DFT results

compound	system	theory	remark	core-level Ge 3d5/2 binding energy (from the vacuum level of the adsorbate-free surface, calibrated to one measured line) [eV]	core-level Ge 3d5/2 binding-energy shift (relative to the substrate's own line) [eV]
clean (100) surface of germanium with p(2×2) ordering of buckled dimers	surface Ge atom (bonded to 3 Ge, and to N of the adsorbate; 0.6 Å below the adsorbate-free surface's top heavy atom; one of 2 alike) beside intact adsorbed SiH(NMe2)3, coverage 0.78 per nm²	PBEsol ΔSCF on r2SCAN+rVV10 geometries	its lab check passed, but had no case like this; a 3p hole stands in for the 3d one	34.24	0.42